[HSE06] MgCd2ZnSb4 (space group P21): computed least direct gap = 1.01 eV, density = 5.95 g/cm³